{"compound": "Os3Ir7Al11", "space_group": "Cmmm", "method": "r2SCAN meta-GGA", "mass per unit volume [g/cm^3]": 13.04, "energy relative to the most stable decomposition products [meV atom⁻¹]": 14, "cohesive energy per atom [eV/atom]": 6.31, "density of states at the Fermi level [per eV per atom]": 0.14}
{"compound": "Ca2MgSi3", "space_group": "Pnnm", "method": "GGA-PBEsol", "mass per unit volume [g/cm^3]": 2.45, "density of states at the Fermi level [per eV per atom]": 0.19}
{"compound": "Bi2NiO6", "space_group": "P-31m", "method": "r2SCAN+U", "mass per unit volume [g/cm^3]": 8.41, "energy relative to the most stable decomposition products [meV atom⁻¹]": 144}
{"compound": "Zn26SnTe27", "space_group": "Cm", "system": "no spin", "method": "r2SCAN+rVV10", "mass per unit volume [g/cm^3]": 5.67, "cohesive energy per atom [eV/atom]": 2.60}
{"compound": "Zr6Fe6Si2P4H", "space_group": "Amm2", "system": "ISPIN = 1", "method": "r2SCAN meta-GGA", "mass per unit volume [g/cm^3]": 6.92, "cohesive energy per atom [eV/atom]": 5.37, "density of states at the Fermi level [per eV per atom]": 0.573}
{"compound": "CaCu3Co4O12", "space_group": "Im-3", "method": "r2SCAN meta-GGA", "mass per unit volume [g/cm^3]": 6.21, "energy relative to the most stable decomposition products [meV atom⁻¹]": 12, "cohesive energy per atom [eV/atom]": 4.60, "density of states at the Fermi level [per eV per atom]": 0.48}
{"compound": "mu-phase Ta7Fe6", "method": "r2SCAN meta-GGA", "mass per unit volume [g/cm^3]": 13.80, "energy relative to the most stable decomposition products [meV atom⁻¹]": -6, "cohesive energy per atom [eV/atom]": 6.53, "density of states at the Fermi level [per eV per atom]": 0.72}
{"compound": "Sr3GeSe3S", "space_group": "R3m", "method": "r2SCAN+rVV10", "mass per unit volume [g/cm^3]": 4.37, "energy relative to the most stable decomposition products [meV atom⁻¹]": 37, "cohesive energy per atom [eV/atom]": 4.49}
{"compound": "NbPdAs8", "space_group": "P-31c", "method": "r2SCAN+rVV10", "mass per unit volume [g/cm^3]": 6.94, "energy relative to the most stable decomposition products [meV atom⁻¹]": 57, "cohesive energy per atom [eV/atom]": 3.81, "density of states at the Fermi level [per eV per atom]": 0.27}
{"compound": "HfNb5S8", "space_group": "Pm", "method": "r2SCAN meta-GGA", "mass per unit volume [g/cm^3]": 5.35, "energy relative to the most stable decomposition products [meV atom⁻¹]": 15, "cohesive energy per atom [eV/atom]": 5.80, "density of states at the Fermi level [per eV per atom]": 0.23}
{"compound": "Ba3Al12Se20", "space_group": "Pmn2_1", "method": "r2SCAN meta-GGA", "mass per unit volume [g/cm^3]": 4.10, "energy relative to the most stable decomposition products [meV atom⁻¹]": 50, "cohesive energy per atom [eV/atom]": 4.10}
{"compound": "Ga3O3N", "space_group": "R-3m", "method": "r2SCAN meta-GGA", "mass per unit volume [g/cm^3]": 6.25, "energy relative to the most stable decomposition products [meV atom⁻¹]": 46, "cohesive energy per atom [eV/atom]": 4.71}
{"compound": "triclinic Sr2V2O7", "method": "r2SCAN meta-GGA", "mass per unit volume [g/cm^3]": 4.04, "energy relative to the most stable decomposition products [meV atom⁻¹]": -33, "cohesive energy per atom [eV/atom]": 6.02}
{"compound": "Bi6RuO12", "space_group": "P-1", "method": "r2SCAN meta-GGA", "mass per unit volume [g/cm^3]": 9.02, "energy relative to the most stable decomposition products [meV atom⁻¹]": 25, "cohesive energy per atom [eV/atom]": 4.06, "density of states at the Fermi level [per eV per atom]": 0.17}
{"compound": "ScSb5O14", "space_group": "P21", "method": "r2SCAN meta-GGA", "mass per unit volume [g/cm^3]": 6.28, "energy relative to the most stable decomposition products [meV atom⁻¹]": 2, "cohesive energy per atom [eV/atom]": 4.58}
{"compound": "KSiTe2", "space_group": "P42/n", "method": "r2SCAN+rVV10", "mass per unit volume [g/cm^3]": 3.54, "cohesive energy per atom [eV/atom]": 3.26}